Computed values

According to r2SCAN+U with independent particles and r2SCAN+U's gap, at 589 nm, Li12Fe4SbO3(HPO4)3(PO4)4(OH) (space group P1) (gap: own, wavelength: 589, thickness: 500) has a refractive index at 589 nm (for photon energies below the direct gap) of 1.77 and a birefringence at 589 nm (if below the direct band gap) of 0.108.
At the r2SCAN with independent particles and HSE06's gap, at 589 nm level, tetragonal Cu2BaO2 (space group I4_1/amd, no. 141) (gap: HSE06, wavelength: 589, thickness: 500) shows a refractive index at 589 nm (for photon energies below the direct gap) of 2.37 and a birefringence at 589 nm (if below the direct band gap) of 0.048.
According to r2SCAN+rVV10 with independent particles and HSE06's gap, at 589 nm, barite-type BaSeO4 (gap: HSE06, wavelength: 589, thickness: 500) has a refractive index at 589 nm (for photon energies below the direct gap) of 1.77 and a birefringence at 589 nm (if below the direct band gap) of 0.037.
According to r2SCAN with independent particles and HSE06's gap, at 589 nm, CdInAlO4 (space group Cmcm) (gap: HSE06, wavelength: 589, thickness: 500) has a refractive index at 589 nm (for photon energies below the direct gap) of 1.94 and a birefringence at 589 nm (if below the direct band gap) of 0.049.
At the r2SCAN with independent particles and HSE06's gap, at 589 nm level, tetragonal MoAl2O6 (space group P4_2/mnm, no. 136) (gap: HSE06, wavelength: 589, thickness: 500) shows a refractive index at 589 nm (for photon energies below the direct gap) of 2.45 and a birefringence at 589 nm (if below the direct band gap) of 0.148.
According to r2SCAN with independent particles and HSE06's gap, at 589 nm, trigonal Sr2BaO3 (space group P-3m1, no. 164) (gap: HSE06, wavelength: 589, thickness: 500) has a refractive index at 589 nm (for photon energies below the direct gap) of 1.90 and a birefringence at 589 nm (if below the direct band gap) of 0.002.
At the r2SCAN+U with independent particles and HSE06's gap, at 589 nm level, rhombohedral YCrB2O6 (space group R-3, no. 148) (gap: HSE06, wavelength: 589, thickness: 500) shows a refractive index at 589 nm (for photon energies below the direct gap) of 1.86 and a birefringence at 589 nm (if below the direct band gap) of 0.081.
At the r2SCAN with independent particles and HSE06's gap, at 589 nm level, monoclinic WSr3O6 (space group P2_1/c, no. 14) (gap: HSE06, wavelength: 589, thickness: 500) shows a refractive index at 589 nm (for photon energies below the direct gap) of 2.03 and a birefringence at 589 nm (if below the direct band gap) of 0.021.
According to r2SCAN with independent particles and HSE06's gap, at 589 nm, trigonal La8PbSrSi6O26 (space group P3, no. 143) (gap: HSE06, wavelength: 589, thickness: 500) has a refractive index at 589 nm (for photon energies below the direct gap) of 1.88 and a birefringence at 589 nm (if below the direct band gap) of 0.011.
At the r2SCAN with independent particles and HSE06's gap, at 589 nm level, tetragonal Sn2TiO6 (space group P4_2/mnm, no. 136) (gap: HSE06, wavelength: 589, thickness: 500) shows a refractive index at 589 nm (for photon energies below the direct gap) of 2.13 and a birefringence at 589 nm (if below the direct band gap) of 0.123.
According to r2SCAN with independent particles and HSE06's gap, at 589 nm, orthorhombic PrOS (space group Cmce, no. 64) (gap: HSE06, wavelength: 589, thickness: 500) (remark: 4f levels left out) has a refractive index at 589 nm (for photon energies below the direct gap) of 2.37 and a birefringence at 589 nm (if below the direct band gap) of 0.273.
At the r2SCAN with independent particles and HSE06's gap, at 589 nm level, rhombohedral LiTlTi4P6O24 (space group R-3, no. 148) (gap: HSE06, wavelength: 589, thickness: 500) shows a refractive index at 589 nm (for photon energies below the direct gap) of 1.94 and a birefringence at 589 nm (if below the direct band gap) of 0.044.
According to r2SCAN+rVV10 with independent particles and G0W0's gap, at 589 nm, monoclinic K2Se2O7 (space group C2/c, no. 15) (gap: G0W0, wavelength: 589, thickness: 500) has a refractive index at 589 nm (for photon energies below the direct gap) of 1.61 and a birefringence at 589 nm (if below the direct band gap) of 0.017.
At the r2SCAN with independent particles and HSE06's gap, at 589 nm level, Lu2MoO6 (space group C2/c) (gap: HSE06, wavelength: 589, thickness: 500) shows a refractive index at 589 nm (for photon energies below the direct gap) of 2.24 and a birefringence at 589 nm (if below the direct band gap) of 0.127.
According to r2SCAN with independent particles and HSE06's gap, at 589 nm, tetragonal Hf3GeO8 (space group I-42m, no. 121) (gap: HSE06, wavelength: 589, thickness: 500) has a refractive index at 589 nm (for photon energies below the direct gap) of 2.08 and a birefringence at 589 nm (if below the direct band gap) of 0.067.
According to r2SCAN with independent particles and HSE06's gap, at 589 nm, La3Al5O12 (space group Ia-3d) (gap: HSE06, wavelength: 589, thickness: 500) has a refractive index at 589 nm (for photon energies below the direct gap) of 1.86 and a birefringence at 589 nm (if below the direct band gap) of 0.000.